Formula & Symmetry & Case & Method & Remark & Substitutional energy [eV] \\
\hline
ordered Ge0.25Si0.75O2 & No. 5 & gallium at the silicon position (Ga_Si) (site 1 of 2), 1-in-12 replacement & optB88-vdW & doubtful: it includes the strain energy of another functional's geometry & 5.35 \\
MoWSe3Te & No. 156 & iodine at the tellurium position (I_Te) (next to 3 Mo), 1-in-6 replacement & SevenNet-0 (machine-learned potential) & doubtful: it includes the strain energy of another functional's geometry & 0.48 \\
Ge3Si7 & R3m & Al substituting for Ge (site 2 of 3), 1 in 9 & PET-OMat-S (machine-learned potential) & - & 0.60 \\
W2S3Se & P3m1 & Cr substituting for W (next to 6 S), 1 in 8 & PBE+D3(BJ) & doubtful & 0.65 \\
AlNb2N3 & No. 12 & oxygen at the nitrogen position (O_N) (next to 3 Al and 3 Nb), 1-in-18 replacement & MACE-MPA-0 (machine-learned potential) & - & -2.09 \\
Ga2In2AsSb3 & No. 1 & titanium at the gallium position (Ti_Ga) (next to 4 Sb), 1-in-8 replacement & DFT-r2SCAN & - & 0.73 \\
Cu2AgNaBa2O4 & No. 2 & zinc at the copper position (Zn_Cu) (6-fold site), 1-in-6 replacement & DFT-PBE & - & 0.52 \\
NbTaLi2O6 & No. 146 & magnesium at the lithium position (Mg_Li) (site 2 of 2), 1-in-8 replacement & MACE-MPA-0 (machine-learned potential) & - & -0.96 \\
B2NAs & No. 115 & sulfur at the arsenic position (S_As), 1-in-8 replacement & DFT-PBEsol & doubtful: it includes the strain energy of another functional's geometry & -0.37 \\
AlIn2ScN4 & No. 111 & silicon at the aluminum position (Si_Al), 1-in-4 replacement & PET-OMat-S+D3(BJ) (machine-learned potential) & - & 0.07 \\
CoPtSi2 & Pmn21 & Ag substituting for Pt, 1 in 8 & DFT-r2SCAN & doubtful: it includes the strain energy of another functional's geometry & 2.83 \\
Ta2O5 (tantalum pentoxide) & No. 55 & nitrogen at the oxygen position (N_O) (site 1 of 3), 1-in-20 replacement & DFT-PBEsol & - & 4.89 \\
Al2NiNb & No. 119 & zinc at the aluminum position (Zn_Al) (site 1 of 2), 1-in-18 replacement & PET-OMat-S (machine-learned potential) & - & 0.66 \\
AlIn5N6 & No. 156 & selenium at the nitrogen position (Se_N) (site 1 of 6), 1-in-18 replacement & DFT-r2SCAN & - & 0.75 \\
ordered In0.5Al0.5N & No. 160 & lead at the aluminum position (Pb_Al), 1-in-7 replacement & PBE+D3(BJ) & doubtful: it includes the strain energy of another functional's geometry & 4.32 \\
demicheleite-(Br) (bismuth sulfobromide) & - & lead at the bismuth position (Pb_Bi), 1-in-8 replacement & PBE+D3(BJ) & - & 0.90 \\